{"compound": "Sn2ZnNa6(010)", "space_group": "No. 12", "system": "slab thickness = 8.1 Å", "method": "PBEsol", "average DOS within approximately ±0.2 eV of the Fermi level [states/eV per atom]": 0.397}
{"compound": "InTe", "space_group": "No. 140", "system": "Se incorporated on the Te sublattice, 1-in-16 doping, with +1% equibiaxial strain parallel to (001)", "method": "PET-OMAD-S (machine-learned potential)", "substitution energy [eV]": -0.25}
{"compound": "ZrGeTe4(110)", "space_group": "No. 36", "system": "slab thickness = 3.8 Å", "method": "LDA", "calculated Eg (direct) [eV]": 1.123}
{"compound": "WSiC2", "space_group": "No. 160", "system": "B incorporated on the Si sublattice, 1 out of 7", "method": "PBE", "remark": "doubtful: it includes the strain energy of another functional's geometry", "substitution energy [eV]": 1.22}
{"compound": "In2SeS", "space_group": "No. 187", "system": "Cl incorporated on the Se sublattice, 1 out of 8", "method": "LDA", "remark": "doubtful: the moment doesn't fit the electron count, so bands are partly filled on this k-mesh", "M_tot per cell [μ_B]": 0.556, "largest single-site spin moment (m_max) [μ_B]": 0.089}
{"compound": "Sn2GeSe6", "space_group": "P-31m", "method": "PBE+D3(BJ)", "calculated Eg (direct) [eV]": 0.455}
{"compound": "Al4Te2SeS", "system": "I incorporated on the S sublattice in a sheet, 1 out of 4", "method": "rSCAN", "calculated largest Eg near the Fermi energy [eV]": 1.414, "calculated HOMO-LUMO gap [eV]": 0.000}
{"compound": "ZnCdO2(11-20)", "space_group": "No. 160", "system": "slab thickness = 5.1 Å", "method": "PBE+D3(BJ)", "calculated VBM–CBM gap [eV]": 1.10}
{"compound": "wurtzite ZnS", "space_group": "P63mc", "system": "(10-10) surface, 16.4 Å film", "measured": "bulk ZnS (2H, P63mc): band gap = 3.91 eV (2 K, gap at Gamma)", "method": "GLLB-SC", "calculated Eg (direct) [eV]": 3.941}
{"compound": "Mo2SeTe3", "space_group": "No. 156", "system": "Fe incorporated on the Mo sublattice (next to 6 Te), 1-in-8 doping, with -2.25% equibiaxial strain parallel to (0001)", "method": "rev-vdW-DF2", "largest single-site spin moment (m_max) [μ_B]": 1.809}
{"compound": "SnSSe", "space_group": "P1", "method": "PBEsol", "heat of formation [eV/atom]": -0.29}
{"compound": "Cd2Pb3SeTe4(11-20)", "space_group": "No. 166", "system": "slab thickness = 8.8 Å", "method": "PBEsol", "E_vac − E_CBM [eV]": 4.11}
{"compound": "Bi6Te6SeS2", "system": "sheet", "method": "PBE", "valence band maximum below the vacuum level [eV]": 5.38}
{"compound": "OsSi", "space_group": "No. 146", "system": "neutral Si monovacancy (4-fold site), biaxially strained by +1% in the (111) plane, cell of 32 atoms", "method": "PBE", "calculated HOMO-LUMO gap [eV]": 0.000}
{"compound": "TiBiO3", "space_group": "No. 167", "method": "r2SCAN", "average DOS within approximately ±0.4 eV of the Fermi level [states/eV per atom]": 0.371}
{"compound": "PdNaKH4", "space_group": "No. 119", "method": "WC", "remark": "doubtful", "harmonic average of the effective mass of holes over crystal directions [mₑ]": 3.066}